Within r2SCAN+U, monoclinic RuCoLa2O6 (P21/c) is found to have an electron density of states mass of 5.0 m_e, an effective density of conduction states at 300 K of 2.8e+20 per cm³, a distance to the next conduction band of its spin of 0.00 eV, a hole mass of 4.3 m_e, a hole density of states mass of 6.8 m_e and an effective density of valence states at 300 K of 4.4e+20 per cm³.
monoclinic PdIr2Ca8 (Cm) was studied in DFT-r2SCAN, where its mean Bader basin volume (Ca) equals 18.7 Å³, its mean Bader basin volume (Ir) equals 58.5 Å³ and its mean Bader basin volume (Pd) equals 53.1 Å³.
tetragonal Ir2TiSc (P4/mmm) was studied in DFT-r2SCAN, where its states at the Fermi level per eV per atom of its element (Sc 3d) equals 0.25, its states at the Fermi level per eV per atom of its element (Ti 3d) equals 1.35 and its states at the Fermi level per eV per atom of its element (Ir 5d) equals 0.73.
orthorhombic CuHoS2 (Pnma) was studied in DFT-r2SCAN, where its electron mass (along b) equals 0.33 m_e, its electron mass (along c) equals 2.7 m_e and its electron mass (along a) equals 3.4 m_e.
tetragonal RhHfSr (P4/nmm) was studied in DFT-r2SCAN, where its wavelength (dip in reflectance) equals 520 nm and its reflectance (dip in reflectance) equals 39 %.
orthorhombic RuZnCuO4 (Imma) was studied in DFT-r2SCAN, where its shear modulus equals 51.9 GPa, its Young's modulus equals 141 GPa, its Poisson ratio equals 0.36, its density equals 6.39 g/cm³, its hydrostatic bulk modulus equals 168 GPa and its universal anisotropy index equals 0.53.
Within DFT-r2SCAN, Y2ZnIn2 (C2/m) is found to have a mean Bader basin volume (Y) of 18.5 Å³, a mean Bader basin volume (Zn) of 22.1 Å³ and a mean Bader basin volume (In) of 32.3 Å³.
monoclinic C5H11N3S (P21/c) was studied in r2SCAN+rVV10 shifted to the HSE06 gap, where its refractive index at long wavelengths equals 1.76, its electronic permittivity equals 3.11, its refractive index at 589 nm equals 1.81, its birefringence at long wavelengths equals 0.338, its birefringence at 589 nm equals 0.397 and its Abbe number equals 21.
cubic Cr4CoNiS8 (F-43m) was studied in DFT-r2SCAN, where its bulk modulus equals 91 GPa.
tetragonal Bi2GaLa7N2 (I4/mmm) was studied in r2SCAN+rVV10, where its mean interband ε2 from 800 to 2500 nm equals 22.
Within r2SCAN+rVV10, monoclinic C4H5LiO6 (P21) is found to have an elastic constant (C44) of 10.7 GPa, an elastic constant (C55) of 27.8 GPa, an elastic constant (C66) of 8.5 GPa, an elastic constant (C15) of -5.7 GPa, an elastic constant (C25) of -5.4 GPa and an elastic constant (C35) of 20.6 GPa.
Within DFT-r2SCAN, tetragonal InPt4La2Ge3 (P-4m2) is found to have a quadrupole coupling size (In) of 182 MHz and a highest NQR line (In) of 30.3 MHz.
Within r2SCAN+rVV10, K3Pu2ZrTe6 (C2/m) is found to have an electron density of states mass of 5.3 m_e, an effective density of conduction states at 300 K of 3e+20 per cm³, a distance to the next conduction band of its spin of 0.01 eV, a hole mass of 24 m_e, a hole density of states mass of 11 m_e and an effective density of valence states at 300 K of 9.7e+20 per cm³.
hexagonal Y3P2Te (P63/mmc) was studied in r2SCAN+rVV10, where its states at the Fermi level equals 0.23 per eV per atom.
Tl2UI2Br4 (C2/m) was studied in r2SCAN+U, where its nearest neighbours (U–Br) equals 2.77 Å, its nearest neighbours (U–I) equals 3.05 Å and its nearest neighbours (Tl–Br) equals 3.44 Å.
Within DFT-r2SCAN, TiCrRuGa (F-43m) is found to have a site moments (Ti) of -0.24 μB, a site moments (Cr) of 3.02 μB, a site moments (Ru) of 0.09 μB and a site moments (Ga) of -0.05 μB.